Calculated properties

Calculations on the (10-10) facet of Fe-Co compound Fe7Co2 in P-3m1, No. 164 (film thickness 10.3 Å) with DFT (LDA) yield a density of states within about 0.2 eV of the Fermi level of 0.950 states/eV per atom, a spin polarisation near the Fermi level of -3.62 % and a largest spin moment on one atom of 2.675 μB.